Calculated properties

- Ba3Ca3As2P4 [P-62m], O_i (q = 0) defect, 36-atom cell, from the pure elements: PBEsol+D3(BJ) (remark: doubtful: it includes the strain energy of another functional's geometry) E_f -3.68 eV
- double perovskite cesium sodium yttrium chloride, V_Cs (q = 0) defect, 30-atom cell, from the pure elements: HSE06 (remark: doubtful: it includes the strain energy of another functional's geometry) E_f 6.43 eV
- Hf5TiN6 [R32], neutral Hf vacancy (site 2 of 2), 48-atom cell, from the pure elements: r2SCAN (remark: doubtful) E_f 4.05 eV
- La2Pd4AuSb3 [P-4m2], neutral Sb vacancy (4-fold site), 30-atom cell, from the pure elements: r2SCAN (remark: doubtful: it includes the strain energy of another functional's geometry) E_f 1.98 eV
- Ir8Pt [I4/mmm], V_Ir (q = 0) defect (next to 11 Ir and 1 Pt), 27-atom cell, Ir-rich: vdW-DF2 (remark: doubtful: it includes the strain energy of another functional's geometry) E_f 0.00 eV
- Cd4SSe2Te [Pma2], S_Se (q = 0) defect (site 1 of 2), 32-atom cell, from the pure elements: PBEsol E_f -0.12 eV
- BaSr2Mn2Si4O14 [C2], V_Si (q = 0) defect (site 2 of 2), 46-atom cell, from the pure elements: r2SCAN+rVV10 (remark: doubtful: it includes the strain energy of another functional's geometry) E_f 10.92 eV
- CaPdGa2Ge [I4mm], B_i (q = 0) defect, 25-atom cell, from the pure elements: PBEsol E_f 2.10 eV
- Ge5Si9C2 [Pm], Si_Ge (q = 0) defect (next to 2 Ge and 2 Si), 32-atom cell, from the pure elements: LDA (remark: doubtful: it includes the strain energy of another functional's geometry) E_f -0.09 eV
- Zr3PbO8 [I-42m], neutral Pb interstitial, 24-atom cell, from the pure elements: r2SCAN E_f 5.84 eV
- MnCo2Al [P4/mmm], Co_Al (q = 0) defect, 32-atom cell, from the pure elements: PBEsol E_f 1.80 eV
- Ir3NiSi2 [P-4m2], Ir_Si (q = 0) defect, 24-atom cell, from the pure elements: AM05 (remark: doubtful: it includes the strain energy of another functional's geometry) E_f 3.69 eV
- Ba5Ca [P4/mmm], Ca_i (q = 0) defect, 24-atom cell, Ca-rich: r2SCAN E_f 1.42 eV
- Hf2PtSe3Te3, V_Hf (q = 0) defect (next to 3 Se and 3 Te) in a sheet, 27-atom cell, from the pure elements: r2SCAN+SOC (remark: doubtful: it includes the strain energy of another functional's geometry) E_f 5.70 eV
- InGa7PSb7 [Cm], V_Sb (q = 0) defect (site 3 of 7), 32-atom cell, from the pure elements: r2SCAN+SOC (remark: doubtful: it includes the strain energy of another functional's geometry) E_f 2.95 eV
- Mg14MnGa [P-6m2], Mn_Mg (q = 0) defect (next to 2 Ga and 10 Mg), 48-atom cell, from the pure elements: LDA (remark: doubtful: it includes the strain energy of another functional's geometry) E_f 1.65 eV